First-principles data

Within r²SCAN+rVV10, Sr(CF4)6(PF6)2 in R-3 is found to have a calculated band-gap energy of 8.81 eV.